Calculated properties

Q: What does rMS-RPBEl give for As substituting for Si in YAu2Si2 (space group I4/mmm) (1 in 10)?
A: The density of states within about 0.4 eV of the Fermi level is 0.243 states/eV per atom.

Q: What does DFT-PBEsol give for Pb substituting for Mg in Ba5Mg4Au4 (space group P-1) (1 in 8)?
A: The density of states within about 0.4 eV of the Fermi level is 0.683 states/eV per atom.

Task: estimate the DFT-HSE06 result for Nb2MoN3 (space group P-6m2).
Answer: density of states within about 0.4 eV of the Fermi level 0.323 states/eV per atom

Q: What does DFT-HSE06 give for Al3 Au2 Hf3 Ir1 (space group No. 157)?
A: The density of states within about 0.4 eV of the Fermi level is 0.390 states/eV per atom.

Task: estimate the DFT-PBEsol result for neutral As on the Bi site in As1 Bi1 Pd5 (space group No. 123) (28-atom cell).
Answer: density of states within about 0.4 eV of the Fermi level 0.534 states/eV per atom

Task: estimate the DFT-HSE06 result for Ta substituting for Zr in Ga1 In2 Zr1 (space group No. 123) (1 in 8).
Answer: density of states within about 0.4 eV of the Fermi level 0.348 states/eV per atom

Task: estimate the DFT-PBEsol result for Al2 Co1 Rh1 (space group No. 225).
Answer: density of states within about 0.4 eV of the Fermi level 0.414 states/eV per atom

Q: What does optB88-vdW give for Te substituting for Se (site 8 of 8) in Mo1 Se8 Ta1 W2 (space group No. 8) (3.12% Te)?
A: The density of states within about 0.4 eV of the Fermi level is 0.262 states/eV per atom.